Calculated properties

Formula & Space group & Case & Method & Remark & Formation energy [eV/atom] \\
\hline
tetragonal HfTa$_{2}$Mn$_{3}$ intermetallic & I4/mmm, tetragonal & ordered, space group I4/mmm, 67% unlike pairs & r2SCAN & doubtful: it includes the strain energy of another functional's geometry & -0.08 \\